crystal, space group, system, method, remark, result
Ba2O5I, C2, -, vdW-DF3-opt1, -, density of states within about 0.2 eV of the Fermi energy 0.480 states/eV per atom
Mg2La2Ag3AuIn2, C2, -, BLYP, doubtful, density of states within about 0.2 eV of the Fermi energy 0.661 states/eV per atom
SrPdSi3, I4mm, -, PBEsol+SOC, -, density of states within about 0.2 eV of the Fermi energy 0.324 states/eV per atom
La4Mg3Ga, R-3m, uniaxially strained by -1.5% along [1-100], HSEsol, -, density of states within about 0.2 eV of the Fermi energy 0.836 states/eV per atom; strain-induced change in total energy 1.379 meV per atom; uniaxial tensile stress (negative in compression) -1.012 GPa
Zr2NiGe, P21/m, -, PBEsol, -, density of states within about 0.2 eV of the Fermi energy 0.962 states/eV per atom; modulus of rigidity (Hill average) 61.47 GPa; E_Hill 161.4 GPa; Poisson's ratio (Voigt–Reuss–Hill average) 0.313; longitudinal wave velocity of the polycrystalline aggregate 5.500 km/s; shear sound speed (polycrystalline) 2.869 km/s
NbV2, Fd-3m, -, PBEsol+SOC, -, density of states within about 0.2 eV of the Fermi energy 1.507 states/eV per atom
TiPtNiZn, I-4m2, "-2.25% [100] uniaxial strain, lateral dimensions fixed", vdW-DF-cx, "doubtful: the average over energy may be far from the value at the Fermi level itself, and can even change the other way", density of states within about 0.2 eV of the Fermi energy 0.608 states/eV per atom
Ti2Ni3, C2/m, -, r²SCAN+rVV10, -, density of states within about 0.2 eV of the Fermi energy 0.856 states/eV per atom
ZrPd5, Cmmm, -, WC, -, density of states within about 0.2 eV of the Fermi energy 0.434 states/eV per atom
Ta3W2Cu, P4/mmm, -, HSEsol, -, density of states within about 0.2 eV of the Fermi energy 0.756 states/eV per atom
Cr2CP2, R-3m, -, LDA, -, density of states within about 0.2 eV of the Fermi energy 0.882 states/eV per atom
MnNi3Ga2, P-3m1, -0.75% equibiaxial strain in (0001), MS-PBEl, -, density of states within about 0.2 eV of the Fermi energy 0.588 states/eV per atom; spin polarization P close to the Fermi level -24.70 %; largest atomic spin magnetic moment 3.677 Bohr magnetons
Ca2NiPtGa, Imm2, 1.5 GPa, PBEsol, -, density of states within about 0.2 eV of the Fermi energy 0.507 states/eV per atom
V3Cr5, P4/mmm, -, HISS+SOC, -, density of states within about 0.2 eV of the Fermi energy 0.403 states/eV per atom
MoSSe, P21/m, -, LDA, -, density of states within about 0.2 eV of the Fermi energy 0.262 states/eV per atom
LaCo2B2, I4/mmm, 3 GPa, PBEsol, -, density of states within about 0.2 eV of the Fermi energy 0.427 states/eV per atom; orientationally averaged unscreened plasma frequency 3.994 eV; ωp (basal plane) 3.610 eV; intraband plasma frequency ωp (E ∥ c) 4.668 eV; ⟨ρλ⟩ (orientational average) 13.45 10⁻¹⁶ Ω m²; basal-plane ρλ 15.93 10⁻¹⁶ Ω m²
TaAlCo4, F-43m, on the lattice of TaNiCo4, r2SCAN, -, density of states within about 0.2 eV of the Fermi energy 1.188 states/eV per atom
Mg4LaY, F-43m, "-4.5% equibiaxial strain in (110), other strain components zero", r2SCAN, -, density of states within about 0.2 eV of the Fermi energy 0.844 states/eV per atom; strain-induced change in total energy 36.25 meV per atom; avg. in-plane stress (+ = tension) -5.236 GPa
Ba3MgO, Pm-3m, -2% equibiaxial strain in (001), r2SCAN, -, density of states within about 0.2 eV of the Fermi energy 0.850 states/eV per atom; strain-induced change in total energy 1.988 meV per atom; avg. in-plane stress (+ = tension) -0.547 GPa
Er2Ni2Sn, Immm, on the lattice of Y2Ni2Sn, HSE06, -, density of states within about 0.2 eV of the Fermi energy 0.410 states/eV per atom; spin polarization P close to the Fermi level 31.97 %; largest atomic spin magnetic moment 3.074 Bohr magnetons
Y2TiIn2, Immm, -, AM05, -, density of states within about 0.2 eV of the Fermi energy 1.091 states/eV per atom; spin polarization P close to the Fermi level 11.22 %; largest atomic spin magnetic moment 0.828 Bohr magnetons
Zr2RhAu, P4/mmm, -, PBEsol, -, density of states within about 0.2 eV of the Fermi energy 0.949 states/eV per atom; Fermi-surface average of vF 4.757 10⁵ m/s; modulus of rigidity (Hill average) 31.85 GPa; E_Hill 89.39 GPa; elastic stiffness constant C11 185.6 GPa; elastic stiffness constant C12 109.1 GPa
Hf2ZrN2, R-3m, -, WC, -, density of states within about 0.2 eV of the Fermi energy 0.363 states/eV per atom
V2W3C5, Amm2, -, r²SCAN+D3(BJ), -, density of states within about 0.2 eV of the Fermi energy 0.584 states/eV per atom
Ti5Ru, Cmmm, -, SG4, -, density of states within about 0.2 eV of the Fermi energy 1.270 states/eV per atom
Ca2PtAuP2, P-6m2, +4.5% equibiaxial strain in (001), PBEsol, -, density of states within about 0.2 eV of the Fermi energy 0.251 states/eV per atom; strain-induced change in total energy 28.80 meV per atom; avg. in-plane stress (+ = tension) 5.196 GPa
BaCaSr4In2O2, I4/mmm, +1.12% shear deformation between [001] and [100], PBEsol, -, density of states within about 0.2 eV of the Fermi energy 0.805 states/eV per atom; strain-induced change in total energy 0.365 meV per atom; τ_shear 0.383 GPa
Sr2Y, R-3m, -, OFR2, -, density of states within about 0.2 eV of the Fermi energy 2.212 states/eV per atom; Fermi-surface average of vF 1.649 10⁵ m/s
MgZr2Ti, P4/mmm, -, PBEsol, -, density of states within about 0.2 eV of the Fermi energy 0.933 states/eV per atom; modulus of rigidity (Hill average) 36.90 GPa; E_Hill 95.62 GPa; elastic stiffness constant C11 153.2 GPa; elastic stiffness constant C12 33.99 GPa; elastic stiffness constant C13 59.95 GPa
ZrNbCSn, P-3m1, -, r²SCAN+D3(BJ)-ATM, -, density of states within about 0.2 eV of the Fermi energy 0.376 states/eV per atom
TiNbGaC, P-6m2, -, MS2, -, density of states within about 0.2 eV of the Fermi energy 0.292 states/eV per atom
rhombohedral LaCuO3, -, uniaxially strained by -1.2% along [0001], PBEsol, -, density of states within about 0.2 eV of the Fermi energy 0.272 states/eV per atom; strain-induced change in total energy 1.006 meV per atom; uniaxial tensile stress (negative in compression) -2.424 GPa